1. RuSe4 (C2/m): r²SCAN density of states within about 0.2 eV of the Fermi level 0.274 states/eV per atom
2. GeSe3 (P21/m), (001) plane strained biaxially by +0.8%: rev-vdW-DF2 density of states within about 0.2 eV of the Fermi level 0.078 states/eV per atom, energy relative to the unstrained cell 0.480 meV/atom, mean in-plane stress, positive in tension 0.428 GPa
3. Sc4Au3Cu (P4/mmm), (001) plane strained biaxially by +0.75%: PBEsol density of states within about 0.2 eV of the Fermi level 0.762 states/eV per atom, mean in-plane stress, positive in tension 1.116 GPa
4. Sc2TiNbGe2 (P-4m2), (001) plane strained biaxially by +1.5%: PBEsol density of states within about 0.2 eV of the Fermi level 0.817 states/eV per atom, energy relative to the unstrained cell 4.592 meV/atom, mean in-plane stress, positive in tension 3.055 GPa
5. Au2InGa2 (P63/mmc): r²SCAN density of states within about 0.2 eV of the Fermi level 0.312 states/eV per atom
6. cubic vanadium(IV) carbide: r²SCAN density of states within about 0.2 eV of the Fermi level 0.543 states/eV per atom, mean Fermi velocity 4.874 10⁵ m/s
7. HfMo5 (Cmmm): LDA density of states within about 0.2 eV of the Fermi level 0.482 states/eV per atom
8. La4VP2Se (P2/m): AM05 (remark: not the ground state) density of states within about 0.2 eV of the Fermi level 0.620 states/eV per atom, spin polarisation near the Fermi level 15.94 %, largest spin moment on one atom 2.891 μB